Simulation summary

At the ωB97X-D3(BJ) level, gaseous (SiCl3)2O⁻ (doublet, anion of: hexachlorodisiloxane) shows a zero-point energy correction of 0.415 eV. At the r2SCAN+rVV10 level, the reaction Si-N + HBr → Si-Br + H-N of one molecule with one Si-N bond in amorphous Si2N2O (at one 1.72 Å bond picked for a low transition state, with the attacked Si bonded to 1 O and 3 N, and the leaving N to 3 Si at angles of 87° and 122° to the bond, in the product) (remark: a learned potential made the glass; the attacked bond doesn't fully break) shows a QTAIM charge of the attacked Si center of 3.05 e, a leaving N Bader charge of -2.01 e, a q_Bader(Br of the molecule) of -0.66 e and a Bader charge of the transferred hydrogen of 0.44 e. According to RPBE//r2SCAN+rVV10, the etch step *NbF2 + *F → NbF3(g) (the Nb is an adatom, and takes F from the terrace) on Nb(110) with a terrace F density of 3.3 per nm² (1.23 nm² cell) (remark: not checked against measurements) has a ΔE‡ of 0.63 eV and a reverse activation energy from the adsorbed products of 0.16 eV. At the BEEF-vdW on rescaled rev-vdW-DF2 geometries level, a substitutional Ag impurity at a lattice site 2.5 Å beneath the (110) surface of Cu (remark: the same calculation in rev-vdW-DF2 missed its lab check on pure metals) shows an Ag_Cu defect formation energy with chemical potentials from solid Ag and solid Cu of 0.48 eV and a seg. energy (ref. like site at depth 3.7 Å, negative favors this site) of 0.03 eV. At the CCSD(T)//ωB97X-D3(BJ) level, the gas-phase dissociative electron attachment e⁻ + SiCl2(OMe2) → SiCl(OMe2)⁻ (as loosely held pieces) + Cl (remark: not checked against measurements) shows an Eth (thermochemical, 0 K) of 3.61 eV. At the r2SCAN meta-GGA level, the O-C pair (O_N–C_B) in c-BN (charge 0, atom: O with 3 B at 1.51 Å, part of the defect) shows a net Bader charge on O in the ground state of -1.60 e. According to ωB97M-V without VV10//ωB97X-D3(BJ), gaseous AlMe2(hfac) (name: (hexafluoroacetylacetonato)dimethylaluminium) has a μ of 1.27 D. At the PBEsol + Boltzmann transport level, W5Si3 (I4/mcm, #140) (remark: the same calculation in r2SCAN missed its lab check; the mean free path is too short for Boltzmann transport to be reliable) shows an electron-phonon resistivity at 295 K along [100] of 46.4 micro-ohm cm, a c-axis phonon-limited resistivity at 295 K of 56.4 micro-ohm cm and a directionally averaged electron-phonon resistivity at 295 K of 49.3 micro-ohm cm. According to DLPNO-CCSD(T)/CBS//B3LYP-D4 plus ωB97M-V/SMD solvation, the aqueous cleavage of the Si-Si bond of SiH2(SiH3)-SiH3 (a cluster model of silicon) by HF with HCl (3 further explicit waters, etchant at 1 mol/L, its parts already together, direct path with no adduct) (remark: this method missed its lab check) has a free energy of activation (ΔG‡) measured from the separate reactants for Si-Si bond rupture accompanied by Si-F bond formation and 3 hydrogen transfers at 25 °C of 143.9 kJ mol⁻¹ and a ΔG(separated reactants → product complex) at 25 °C of -54.7 kJ mol⁻¹. According to HSE06 hybrid DFT, Ta in an interstitial position in Si (charge +1, spin 1, about C3v symmetry, nucleus: Si with 4 Si at 2.34 to 2.35 Å, 4.54 Å from the atom with the most spin, mean of 6 alike) (remark: the ground state is unsure; sensitive to the k-mesh; the isotropic part lacks core polarization) has a ²⁹Si A-tensor principal component of least magnitude of -5.07 MHz, a ²⁹Si hyperfine parameter A2 (principal values ordered by magnitude) of -5.11 MHz and a largest-magnitude principal value of the ²⁹Si hyperfine tensor of -5.51 MHz. According to HSE06 hybrid DFT, As on Ge's site in Ge4Se3S (P-1) (an ordered alloy, on the 2i site with 1 S + 2 Se neighbours at a mean 2.53 Å) (remark: this method missed its lab check) has a highest stable charge state of 1 e and a q_min (lowest stable charge state) of -1 e. At the r2SCAN+rVV10//rev-vdW-DF2 level, decomposition of adsorbed CHC to adsorbed CH and adsorbed atomic carbon on Hf/N-terminated HfN(100) (remark: the same calculation in rev-vdW-DF2 missed its lab check; the program warned about an electronic state) shows an energy barrier for the surface reaction from the adsorbed initial state of 2.67 eV.